Computed values

GGA-PBEsol run on Nb2PdAl3 [P6_3/mmc, no. 194] finished: phonon-limited resistivity at 300 K = 16.4 μΩ cm
r2SCAN meta-GGA run on MnFe3 [Pm-3n] finished: density = 7.56 g/cm³, energy above competing phases = 123 meV/atom, cohesive energy = 4.18 eV/atom, states at Fermi level = 0.35 per eV per atom
strained cells' stresses (r2SCAN+rVV10) run on HgP2 [P6_3/mmc, no. 194], temperature: 600, bands: hse06, carriers: holes, doping: 21 finished: longitudinal modulus, as AMSET was given it = 59 GPa
a calculation of effective masses (r2SCAN on HSE06's structure, without spin-orbit coupling) run on corundum-type Mg4Ta2O9 [P-3c1, no. 165] finished: distance from the electrons' edge to the other spin's = 0.00 eV, electrons' distance to the next band at their edge = 0.64 eV, holes' least distance to the next band, among the states near their edge = 0.00 eV, hole mass in the lightest direction = 2.71 mₑ, hole mass in the heaviest direction = 6.66 mₑ, distance from the holes' edge to the other spin's = 0.00 eV